cyclo[C(CH(CH3)2)CHCH2C(CH3)CHCH](ads) on Ru(10-15) | rev-vdW-DF2 | shortest interfacial C–Ru bond, adsorbate C to surface Ru 2.14 Å | shortest interfacial H–Ru bond, adsorbate H to surface Ru 2.01 Å | longest C-C bond length in the adsorbate 1.54 Å